Calculations on tetrakis(ethylmethylamido)hafnium adsorbed on chlorinated monoclinic HfO₂(-111) surface with 2.3 terminal and 6.9 bridging Cl atoms per nm² (1.31 nm² supercell) with transition-state theory on HSE06-D3(BJ)//r²SCAN+rVV10 (remark: not checked against measurements; includes the strain of a crowded layer) yield a Arrhenius activation energy of molecular desorption (250 °C) of 0.90 eV, a log10 of the rate constant of molecular desorption in s⁻¹ (150 °C) of 8.4, a log10 of the rate constant of molecular desorption in s⁻¹ (250 °C) of 10.5, a log10 of the rate constant of molecular desorption in s⁻¹ (350 °C) of 11.9 and a log10 of the rate constant of molecular desorption in s⁻¹ (450 °C) of 12.9.
With transition-state theory on optB88-vdW//r²SCAN+rVV10, we obtain for the reaction [C2H3O2]* + CoCp(CO)2 → [C2H3O2]Co(C5H5)(CO)* + CO (CoCp(CO)2 = dicarbonyl(cyclopentadienyl)cobalt) at a full inhibitor layer of acetic acid (bound by AcOH + OH* → C2H3O2* + H2O; 3.4 per nm²) on amorphous SiO₂ with 4.1×10¹⁴ OH/cm² (supercell area 1.45 nm², p_gas = 10 Pa) (remark: not checked against measurements; an unconfirmed saddle; one patch of a glass that a learned potential made; the slab has a lower form; with estimated vibrations) a log10 of the net rate per site in s⁻¹, ignoring competing reactions (150 °C) of -14.7, a log10 of the net rate per site in s⁻¹, ignoring competing reactions (250 °C) of -11.6 and a log10 of the net rate per site in s⁻¹, ignoring competing reactions (350 °C) of -9.6.
With transition-state theory on r²SCAN+rVV10, we obtain for the reaction Si2Cl6 → Si2Cl5* + Cl* at a full inhibitor layer of butanethiol (bound by BuSH → C4H9S* + ½ H2; 6.1 per nm²) on W(110) (clean surface) (supercell area 1.48 nm², p_gas = 10 Pa) (remark: not checked against measurements; from a constrained structure, not a true saddle; the final products' energy is unknown; the inhibitors move aside, over an unknown barrier; with estimated vibrations) a log10 of the net rate per site in s⁻¹, ignoring competing reactions (250 °C) of -64.5, a log10 of the net rate per site in s⁻¹, ignoring competing reactions (400 °C) of -50.3 and a log10 of the net rate per site in s⁻¹, ignoring competing reactions (550 °C) of -41.2.
With optB88-vdW//r²SCAN+rVV10, we obtain for (1,3-cyclohexadiene)(p-cymene)ruthenium adsorbed on a full inhibitor layer of bis(dimethylamino)dimethylsilane (bound by SiMe2(NMe2)2 → SiC4H12N* + C2H6N*; 1.1 per nm²) on bare (100) face of TiN (1.78 nm² supercell) (remark: not checked against measurements) a molecular adsorption energy (negative if bound) of -1.02 eV.
With optB88-vdW//r²SCAN+rVV10, we obtain for the reaction C3H4F3S* → C3H4F3* + S* at a full inhibitor layer of CF3C2H4SH (bound by CF3C2H4SH → C3H4SF3* + ½ H2; 5.7 per nm²) on Ru(0001) (clean surface) (1.57 nm² supercell) (remark: r2SCAN+rVV10 missed its lab check on layers' densities and losses; the products may lie far above their lowest places) a reaction energy (to the adsorbed products) of 0.33 eV.
With transition-state theory on optB88-vdW//r²SCAN+rVV10, we obtain for (1,3-cyclohexadiene)(methylcyclopentadienyl)iridium adsorbed on a full inhibitor layer of aniline (bound by aniline → C6H6N* + ½ H2; 5.4 per nm²), less one molecule per cell, on Cu(111) (clean surface) (supercell area 1.48 nm², p_gas = 10 Pa) (remark: not checked against measurements; with estimated vibrations) a log10 of the equilibrium fractional coverage by the intact molecule, ignoring reactions (250 °C) of -7.6.